Simulation summary

| formula | case | functional | remark | Arrhenius desorption activation energy of the intact molecule at 250 °C [eV] | log10 of the rate coefficient for molecular desorption in s⁻¹ at 150 °C | log10 of the rate coefficient for molecular desorption in s⁻¹ at 250 °C | log10 of the rate coefficient for molecular desorption in s⁻¹ at 350 °C | log10 of the rate coefficient for molecular desorption in s⁻¹ at 450 °C |
|---|---|---|---|---|---|---|---|---|
| amorphous TiO2 with 4.1 OH per 100 Å² of surface | acetic acid adsorbed, cell footprint 1.46 nm² | transition-state theory on ωB97M-V//r2SCAN+rVV10 | not checked against measurements; one patch of a glass that a learned potential made | 1.18 | 4.0 | 6.7 | 8.5 | 9.8 |